Nb3AsP2 (Cm) by r²SCAN (remark: doubtful: it includes the strain energy of another functional's geometry) -> heat of formation -0.99 eV per atom
CoPt2NiSi4 (Pm) by PBE -> a 5.327 Å, lattice parameter b 3.475 Å, lattice constant c 5.902 Å
trigonal AlB2P2As (P3m1, no. 156) by SevenNet-l3i5 (machine-learned potential) (remark: doubtful: it relaxed to a cell whose proportions differ from the given one's by over 8%) -> wavenumber of the lowest-lying optical phonon at the Brillouin zone centre (negative if imaginary) 78.72 cm^-1
orthorhombic HfTiGe2Si2 (110) surface (F222, no. 22), thickness t = 10.9 Å by PBEsol -> work function 4.04 eV
hexagonal WN (10-10) surface (P6_3mc, no. 186), thickness t = 5.1 Å by LDA -> average DOS within approximately ±0.4 eV of the Fermi level 0.789 states/eV per atom
PtPdSi2 (Pmn21), neutral Si vacancy (site 1 of 2), 32-atom cell, from the pure elements by PBE -> E_f 0.89 eV
fcc Al (001) surface, thickness t = 4.0 Å by r²SCAN+D3(BJ) -> average DOS within approximately ±0.2 eV of the Fermi level 0.472 states/eV per atom
In4Ga2Se5S (Cm) by r²SCAN+D4 -> average electron effective mass 0.13 m_0
hexagonal TiMoN2 (P-6m2, no. 187), Sn_Ti center, 1 in every 9 substituted by PET-OMAD-S (machine-learned potential) -> ΔE_sub 5.94 eV
orthorhombic GaNbO4 (010) surface (Cmmm, no. 65), thickness t = 6.7 Å by PBEsol -> mean nearest-neighbor separation 1.924 Å, distance between the top and bottom atomic planes of the slab 6.077 Å, separation of the closest pair of atoms 1.889 Å
orthorhombic In3Ga2P4As (010) surface (Imm2, no. 44), thickness t = 6.1 Å by PBEsol -> electron affinity (EA) 4.90 eV
trigonal HgZnS2 (P3m1, no. 156) by PET-MAD-S 1.6 (machine-learned potential) -> heat of formation -0.59 eV per atom
orthorhombic ZrTiSi2 (100) surface (Pmn2_1, no. 31), thickness t = 3.7 Å by PBE -> γ_surf 1.88 J/m²
trigonal Hg3Zn3S4Se2 (P3m1, no. 156), Cl_Se center (next to 4 Hg), 1 in every 6 substituted by PET-MAD-S 1.6 (machine-learned potential) -> ΔE_sub -0.62 eV
rhombohedral CoNiSi4 (11-20) surface (R-3m, no. 166), thickness t = 3.8 Å by PBEsol -> average DOS within approximately ±0.2 eV of the Fermi level 0.501 states/eV per atom
rhombohedral AgCu (11-20) surface (R-3m, no. 166), thickness t = 5.5 Å by r²SCAN -> mean nearest-neighbor separation 2.563 Å, distance between the top and bottom atomic planes of the slab 4.245 Å, separation of the closest pair of atoms 2.516 Å
cubic perovskite SrTaO3 by PBE -> average DOS within approximately ±0.4 eV of the Fermi level 0.235 states/eV per atom
orthorhombic MoPt2 (001) surface (Immm, no. 71), thickness t = 12.5 Å by PBE -> γ_surf 2.25 J/m²
rhombohedral TiVC2 (10-10) surface (R-3m, no. 166), thickness t = 5.2 Å by r²SCAN (remark: doubtful: it includes the strain energy of another functional's geometry) -> γ_surf 3.89 J/m²
tetradymite-type Sb2SeTe2, isolated sheet, 3-layer by PBEsol+D3(BJ) -> IP 4.69 eV
trigonal ScGe2SbS5 (P3m1, no. 156) by optB88-vdW (remark: doubtful) -> average electron effective mass 0.84 m_0
NbWSe3Te (Pm), Sb substituting for Te (next to 3 W), 1 in 4 by rev-vdW-DF2 (remark: doubtful) -> average DOS within approximately ±0.4 eV of the Fermi level 0.545 states/eV per atom
TiC2O6 (C222) by PBEsol -> heat of formation -1.62 eV per atom
MoReS2Te2 (Imm2), As substituting for S (next to 2 Mo and 1 Re), 25% As by PBE (remark: doubtful: the average over energy may be far from the value at the Fermi level itself, and can even change the other way) -> average DOS within approximately ±0.4 eV of the Fermi level 0.528 states/eV per atom
Y3Ga4AlN8 (C222) by PBEsol -> volume per atom 11.4 A^3/atom
orthorhombic In2H2Cl3F (Fmmm, no. 69) by PET-MAD-S 1.6 (machine-learned potential) -> heat of formation -0.95 eV per atom
rhombohedral Li2TaNbO6 (R3, no. 146), neutral v_Li center (site 2 of 2), calculated in a cell of 40 atoms by PBE -> computed width of the largest electronic gap close to EF 3.269 eV, computed energy gap between occupied and unoccupied states 0.000 eV
trigonal AgBiAsI (11-20) surface (P3m1, no. 156), thickness t = 4.3 Å by PET-OMat-S (machine-learned potential) -> γ_surf 0.17 J/m²
monoclinic W2Se3S (Cm, no. 8) by HSE06@PBE -> computed minimum vertical band gap 1.782 eV
In3Al2P5 (Imm2), neutral In-on-Al antisite, 30-atom cell, from the pure elements by SevenNet-0+D3(BJ) (machine-learned potential) -> E_f 0.89 eV
GeSi3 (R3m), (11-20) surface, 7.8 Å film, hydrogen-capped by PBEsol -> z_max − z_min of the non-H nuclei in the slab 5.857 Å, shortest distance between non-H atoms 2.343 Å
trigonal HfMoC2 (P-3m1, no. 164) by PBE -> a 3.155 Å, lattice constant c 5.544 Å